DFT results

* InGaAlN3 (P3m1), neutral H interstitial, 24-atom cell, from the pure elements: DFT (LDA) (remark: doubtful: it includes the strain energy of another functional's geometry) formation enthalpy 1.62 eV